monoclinic MoO3 (molybdenum(VI) oxide) (Pc, No. 7) by DFT (r2SCAN) -> refractive index for light polarized at θ = 73° from z and φ = 0° from x 1.949, refractive index for light polarized at θ = 17° from z and φ = 180° from x 2.499, index of refraction for b-polarized light 2.554; vs experiment: MoO3 (Pnma): refractive index = 2.3
MgCdO2 (R3m) by DFT (r2SCAN) -> refractive index for light polarized perpendicular to the c axis 1.999, nc 1.994